DFT results

As measured, unstrained MgTe (phase not stated) has a band gap of 3.6 eV. We ran r2SCAN+D3(BJ)+SOC on rocksalt MgTe (+2% uniaxial strain along [111]) and found that its calculated E_gap is 0.63 eV.
We ran GW (G₀W₀@PBE) on LaYO3 (P3m1) and found that its calculated E_gap is 5.91 eV.